Within hybrid DFT (HSE06), an O atom (bonded to 2 Si at 1.63 to 1.64 Å with an angle of 152°; 1.6 Å from the defect's centre; 5.5 Å into the amorphous SiO2 from the interface) at a Si dangling bond (backed by three O) (charge 0; spin moment 1 μB; 5.9 Å into the amorphous SiO2 from the interface) in a stack of nitrided SiO2 film on the Si(001) substrate (remark: one small model of the interface) is found to have an O IAO charge (ground state) of -0.90 e. Within hybrid DFT (HSE06), an O atom (bonded to 1 Si at 1.61 Å and 1 Hf at 2.14 Å with an angle of 125°; 0.7 Å into the amorphous SiO2 from the interface) in a stack of orthorhombic HfO2(100) on amorphous SiO2 (remark: one small model of the interface) is found to have an O IAO charge (ground state) of -0.91 e. Within hybrid DFT (HSE06), an O atom (bonded to 2 Al at 1.75 to 1.78 Å and 1 Zn at 1.97 Å; 0.2 Å into the amorphous InGaZn4O7 from the interface) in a stack of amorphous Al2O3 on amorphous InGaZn4O7 (remark: one small model of the interface) is found to have an O IAO charge (ground state) of -1.02 e. An O atom (bonded to 2 Si at 1.67 to 1.68 Å with an angle of 120°; 5.9 Å from the defect's centre; 1.0 Å into the amorphous SiO2 from the interface at the Si face (0001) of 4H-SiC) at interstitial H (charge -1; 4.7 Å into the amorphous SiO2 from the interface at the C face (000-1) of 4H-SiC) in a stack of SiO2 on the polar faces of 4H-SiC was studied in hybrid DFT (HSE06) (remark: one small model of the interface), where its O IAO charge (ground state) equals -0.89 e. Within hybrid DFT (HSE06), an O atom (bonded to 3 Al at 1.77 to 1.80 Å; 5.1 Å into the amorphous Al2O3 from the interface) in a stack of Al2O3 on cation-terminated In0.5Ga0.5As(001) (remark: one small model of the interface; the alloy is an ordered stand-in) is found to have an O IAO charge (ground state) of -0.90 e. An O atom (bonded to 2 Si at 1.61 to 1.64 Å with an angle of 147°; 2.6 Å into the amorphous SiO2 from the Si/SiO2 interface at the channel's lower face) in a stack of HfO2/SiO2 on a (001)-oriented silicon substrate was studied in hybrid DFT (HSE06) (remark: one small model of the interface), where its O IAO charge (ground state) equals -0.92 e. Within hybrid DFT (HSE06), an O atom (bonded to 2 Hf at 2.08 to 2.23 Å and 2 Zr at 2.14 to 2.27 Å; 2.6 Å from the defect's centre; 5.1 Å into the orthorhombic Hf0.5Zr0.5O2 from the interface) at an O vacancy (charge +2; 5.7 Å into the orthorhombic Hf0.5Zr0.5O2 from the interface) in a stack of orthorhombic Hf0.5Zr0.5O2(100)/amorphous SiO2 stack (remark: one small model of the interface; the alloy is an ordered stand-in; atoms move off their sites; the defect has rebonded away from its first site) is found to have an O IAO charge (ground state) of -0.79 e. An O atom (bonded to 2 Si at 1.60 to 1.61 Å with an angle of 147°; 5.7 Å into the amorphous SiO2 from the interface) in a stack of SiO2/GaN(1-100) stack was studied in hybrid DFT (HSE06) (remark: one small model of the interface), where its O IAO charge (ground state) equals -0.93 e. An O atom (bonded to 3 Hf at 2.08 to 2.17 Å; 0.8 Å into the amorphous HfO2 from the interface) in a stack of amorphous HfO2 on amorphous In3GaZn2O8 was studied in hybrid DFT (HSE06) (remark: one small model of the interface), where its O IAO charge (ground state) equals -0.78 e. Within hybrid DFT (HSE06), an O atom (bonded to 1 H at 0.97 Å and 1 Ge at 1.73 Å with an angle of 110°; 4.0 Å into the amorphous GeO2 from the interface) in a stack of Ge(001)–GeO2 interface model 2 (remark: one small model of the interface) is found to have an O IAO charge (ground state) of -0.82 e. Within hybrid DFT (HSE06), an O atom (bonded to 1 Si at 1.66 Å and 1 Al at 1.71 Å with an angle of 145°; 1.2 Å into the amorphous Al2SiO5 from the interface at the N face (000-1) of GaN) in a stack of Al2SiO5/GaN(0001) stack (remark: one small model of the interface) is found to have an O IAO charge (ground state) of -0.92 e. An O atom (bonded to 3 Hf at 2.05 to 2.11 Å; 4.0 Å from the defect's centre; 3.9 Å into the amorphous HfO2 from the interface) at an O vacancy (charge +2; 5.8 Å into the amorphous HfO2 from the interface) in a stack of amorphous InGa3Zn2O8 capped with amorphous HfO2 was studied in hybrid DFT (HSE06) (remark: one small model of the interface), where its O IAO charge (ground state) equals -0.76 e.